Simulation summary

Calculations on Al-Zr-O-N glass (cation ratio Al:Zr = 91:9, N/(N+O) = 0.41) with r²SCAN (remark: a learned potential made the glass) yield a static dielectric constant of 11.0. With r²SCAN, we obtain for amorphous Hf53Ta47 oxide (remark: a learned potential made the glass) a static dielectric constant of 19.4. With r²SCAN, we obtain for Ge–As–Te–Se glass (22 at.% Ge, 23 at.% As, 42 at.% Te and 13 at.% Se) (remark: a learned potential made the glass) a static dielectric constant of 19.7. With r²SCAN, we obtain for ZrAlSiOx glass (Zr:Al:Si = 61:27:12) (remark: a learned potential made the glass) a static dielectric constant of 15.3.